DFT results

At the rev-vdW-DF2 level, the reaction Mo((CH3)3CN)2(N(CH3)2)2(g) + 6 H2O2(g) → Mo(s) + 12 CO(g) + 21 H2(g) + 2 N2(g) (remark: this method missed its lab check, putting depositions too far uphill) shows a reaction energy (electronic) of 5.23 eV, a ΔrG at 200 °C, pi = 1 bar for every gas of -17.54 eV, a ΔrG at 300 °C, pi = 1 bar for every gas of -21.26 eV and a ΔrG at 400 °C, pi = 1 bar for every gas of -25.00 eV.

According to ωB97M-V without VV10//ωB97X-D3(BJ), gaseous SnHEt (name: ethylhydridotin) (remark: not checked against measurements) has an α_iso (static, electronic) of 11.1 Å3.

At the r²SCAN level, a Zn atom (bonded to 4 O at 1.89 to 2.04 Å) in reduced-density amorphous InGaZnO₄ (ρ = 5.53 g cm⁻³) (sample 6, generated by quenching, no defect introduced) (remark: such values missed their lab check; a learned potential made the glass) shows an electric quadrupole interaction constant C_Q(⁶⁷Zn) of -29.0 MHz and an asymmetry ηQ of the quadrupole coupling tensor of 0.52.

According to LDA, tetragonal (P42/nmc) HfO2 with Mg on 3.12% of the cation sites and compensating vacancies on 1.56% of the O sites (stress-free, one quasi-random Hf31MgO63 cell) (remark: not checked against measurements; the cell is held, and may deform if free) has a mean high-frequency relative permittivity of 5.15.

At the PBE0-D3(BJ)//ωB97X-D3(BJ) level, gaseous RhCl(NH2)⁻ (triplet, anion of: amidochlororhodium) (remark: the singlet is spin-contaminated, so the true gap is probably about twice this) shows an E(singlet) − E(triplet) of 0.26 eV.

According to transition-state theory on ωB97M-V//r2SCAN+rVV10, the reaction O-H* + Ru(PhEt)(Et-chd) → O-Ru(PhEt)(Et-chd·H)* (Ru(PhEt)(Et-chd) = (1-ethyl-1,4-cyclohexadiene)(ethylbenzene)ruthenium) on monoclinic ZrO₂(-111), hydroxylated (4.5 bridging OH per nm²) (supercell area 1.33 nm², p_gas = 10 Pa) (remark: r2SCAN+rVV10 missed its lab check on sticking probabilities; a lower path may exist; the product can fall back, so it assumes a further step that takes 1 s; with estimated vibrations) has a log10 of the net turnover frequency in s⁻¹ at 150 °C, neglecting competing reactions of -12.3, a log10 of the net turnover frequency in s⁻¹ at 250 °C, neglecting competing reactions of -12.8, a log10 of the net turnover frequency in s⁻¹ at 350 °C, neglecting competing reactions of -13.2 and a log10 of the net turnover frequency in s⁻¹ at 450 °C, neglecting competing reactions of -13.5.

At the r²SCAN level, an In atom (bonded to 5 O; 2.65 Å from the defect) at interstitial H (charge +1; as a hydroxyl; nearest metals In at 2.6 Å, In at 2.7 Å, In at 2.7 Å, Zn at 2.9 Å and Ga at 3.0 Å) in amorphous In-Ga-Zn oxide (In:Ga:Zn = 3:1:2) (remark: such values missed their lab check, which had only other elements; a learned potential made the glass; the structure isn't a minimum in HSE06) shows a nuclear quadrupole interaction constant C_Q(¹¹⁵In) of 184 MHz and an asymmetry ηQ of the quadrupole coupling tensor of 0.35.

At the DD-PBE0 on HSE06 geometries level, the Mg(Si)–As(Si) complex in α-quartz silica (charge 0, spin 1/2, about C1 symmetry, nucleus: Si with 4 O at 1.61 Å, 1.61 Å from the atom with the most spin) (remark: HSE06, which gave the structure, may spread the hole too far) shows a Voronoi spin population of the atom of -0.001 electrons.

According to r2SCAN+rVV10 on rev-vdW-DF2 geometries, an ordered monolayer of the thiol C18H38S (R-SH → RS* + H*, R = octadecyl, H* on a surface anion) on bare monoclinic WO3(001) (3.69 molecules per nm², 2 per cell) (remark: not checked against measurements; protons moved, so the layer isn't quite the equation's product) has a grafting energy per molecule from the vapour onto the ungrafted surface (favourable when negative) of -2.46 eV.

According to scalar-relativistic r2SCAN, an isolated system of one neutral vanadium atom and one neutral rhenium atom (unrestricted formalism, lowest electronic state obtained) has a number of unpaired electrons (nα − nβ) at r = 0.7 Å of 0.00, a number of unpaired electrons (nα − nβ) at r = 0.8 Å of 0.00, a number of unpaired electrons (nα − nβ) at r = 0.9 Å of 0.00, a number of unpaired electrons (nα − nβ) at r = 1 Å of 0.00, a number of unpaired electrons (nα − nβ) at r = 1.1 Å of 0.00 and a number of unpaired electrons (nα − nβ) at r = 1.2 Å of 0.00.

According to PBEsol ΔSCF on r2SCAN+rVV10 geometries, a C atom (bonded to 3 H and C) of intact adsorbed EtOH on clean GaAs(110) (areal coverage of 0.74 per square nanometer) (remark: not checked against measurements) has a core-level C 1s binding-energy shift (relative to C bonded to 3 H and C in gaseous EtOH) of -0.39 eV.

At the r2SCAN+rVV10 level, a vacuum-separated HfO₂ (001) slab containing 6 cation layers and constructed from the monoclinic structure (space group P21/c) (double-sided HCl adsorption, 2 per side per 26 Å² cell) (remark: not checked against measurements) shows a mean cation q_Bader (cation layer 1 from the surface, two-face average) of 2.62 e, a mean cation q_Bader (cation layer 2 from the surface, two-face average) of 2.65 e and a mean cation q_Bader (cation layer 3 from the surface, two-face average) of 2.65 e.